{"compound": "Sc4Ga3Ge", "space_group": "Pmm2", "system": "neutral point defect Ge_Sc (next to 6 Ga and 1 Ge), 32-atom cell", "method": "DFT-PBEsol", "DOS within ~0.4 eV of EF [states/eV per atom]": 0.703}
{"compound": "VIr3", "space_group": "Pm-3m", "system": "Pt substituting for V, 1 in 8", "method": "HISS", "DOS within ~0.4 eV of EF [states/eV per atom]": 0.383}
{"compound": "Y4CNS2", "space_group": "P-3m1", "method": "DFT-r2SCAN", "DOS within ~0.4 eV of EF [states/eV per atom]": 0.249}
{"compound": "VCrPd6", "space_group": "P4/mmm", "system": "Cd substituting for Pd (next to 4 Cr and 8 Pd), 1 in 24", "method": "DFT-PBEsol", "DOS within ~0.4 eV of EF [states/eV per atom]": 0.950, "DOS spin polarization near EF [%]": 62.46, "net spin magnetization integrated over the cell [μ_B]": 15.69, "highest spin moment of any atom [μ_B]": 3.169}
{"compound": "TaMoN", "space_group": "P4/nmm", "system": "point defect Se_N, 12.5% Se", "method": "DFT-r2SCAN", "DOS within ~0.4 eV of EF [states/eV per atom]": 0.267}
{"compound": "Sr3Ag2Fe2O5S2", "space_group": "I4/mmm", "system": "neutral Fe vacancy, 28-atom cell", "method": "SOGGA", "remark": "not the ground state", "DOS within ~0.4 eV of EF [states/eV per atom]": 0.285, "DOS spin polarization near EF [%]": -23.91, "net spin magnetization integrated over the cell [μ_B]": 11.37, "highest spin moment of any atom [μ_B]": 3.308}
{"compound": "MnAl", "space_group": "Pm-3m", "system": "point defect Ge_Mn, 1 in 16", "method": "DFT-PBEsol", "DOS within ~0.4 eV of EF [states/eV per atom]": 0.984, "DOS spin polarization near EF [%]": -67.08, "net spin magnetization integrated over the cell [μ_B]": 26.14, "highest spin moment of any atom [μ_B]": 2.311}
{"compound": "Hf2TiSe2Te4", "system": "isolated sheet", "method": "WC", "remark": "doubtful", "DOS within ~0.4 eV of EF [states/eV per atom]": 0.292}
{"compound": "HfTaSnS6", "space_group": "P3m1", "system": "point defect Se_S (site 3 of 6), 1 in 24", "method": "r2SCAN+D3(BJ)", "DOS within ~0.4 eV of EF [states/eV per atom]": 0.230}
{"compound": "Sr8Mg4In12Al15Cd", "space_group": "I-4m2", "method": "DFT-PBEsol", "DOS within ~0.4 eV of EF [states/eV per atom]": 0.289}
{"compound": "Mg3Y2Co2", "space_group": "Cmmm", "system": "neutral point defect V_Y, 35-atom cell", "method": "r2SCAN+rVV10", "DOS within ~0.4 eV of EF [states/eV per atom]": 0.653, "DOS spin polarization near EF [%]": -20.82, "net spin magnetization integrated over the cell [μ_B]": 8.475, "highest spin moment of any atom [μ_B]": 1.633}
{"compound": "La5Pt2Sn", "space_group": "Fmmm", "system": "point defect K_La (3-fold site), 1 in 20", "method": "DFT-PBEsol", "DOS within ~0.4 eV of EF [states/eV per atom]": 1.028}